As1 F4 Li7 (space group P4/mmm, tetragonal) was studied in DFT (r2SCAN), where its V/N equals 10.5 Å3/atom.
Ba1 Li2 O4 Ti1 (space group I-42m, tetragonal) was studied in hybrid DFT (HSE06), where its calculated Eg (direct) equals 6.30 eV, its D_calc equals 4.12 g cm⁻³ and its ΔE vs. competing phases equals 32 meV atom⁻¹.
CaBe2Si2 (space group I4/mmm) (no spin) was studied in DFT (r2SCAN), where its bulk modulus equals 83 GPa.
Within r2SCAN+U, Cr2 O8 Sn1 Ti1 (space group Imm2, orthorhombic) is found to have a V/N of 10.4 Å3/atom.
Within r2SCAN+rVV10, Mg2 P2 Zn1 (space group P-3m1, trigonal) is found to have a magnetization M of 0.00 μ_B/atom.
Within DFT (r2SCAN), Cu1 Ge2 O7 Pb2 (space group C2/c, monoclinic) is found to have a D_calc of 6.38 g cm⁻³ and a cohesion energy of 4.54 eV per atom.
Within optB86b-vdW, alpha-platinic oxide (space group P63mc, hexagonal) is found to have a D_calc of 10.49 g cm⁻³ and a ΔE vs. competing phases of 49 meV atom⁻¹. In experiments on PtO2 (P-3m1), the density is 10.2 g/cm³.
half-Heusler TaRuSb was studied in r2SCAN+rVV10, where its modulus of elasticity in shear equals 79 GPa and its modulus of elasticity equals 209 GPa.
Within r2SCAN+rVV10, Cl4 Mg1 Mn1 (space group P2/m, monoclinic) is found to have a D_calc of 2.74 g cm⁻³, a ΔE vs. competing phases of 1 meV atom⁻¹ and a cohesion energy of 3.70 eV per atom.
RbFe4Ni3As2 (space group R-3m) was studied in DFT (r2SCAN), where its magnetization M equals 1.33 μ_B/atom.
SrBi2O6 (space group P-31m) was studied in G0W0 with the Bethe-Salpeter equation (from r2SCAN) (remark: estimated for the indirect exciton, with the direct one at 2.85 eV), where its calculated Eg^opt (G0W0+BSE) equals 2.64 eV. Experiment gives it an optical gap of 1.93 eV (diffuse reflectance).
Within DFT-PBE, hexagonal barium cobaltate is found to have a magnetization M of 0.20 μ_B/atom.
N5 Si1 V1 Zn3 (space group P21, monoclinic) was studied in DFT (r2SCAN), where its V/N equals 11.0 Å3/atom.
Within r2SCAN+rVV10, Sb5 Th3 U1 (space group P63/mcm, hexagonal) is found to have a magnetization M of 0.00 μ_B/atom.
Within DFT (r2SCAN), Zr3Cd (space group Pm-3m) is found to have a V/N of 22.1 Å3/atom.
Ag3 F12 K5 (space group R-3, rhombohedral) was studied in DFT (r2SCAN), where its formation energy from the elements equals -2.17 eV per atom.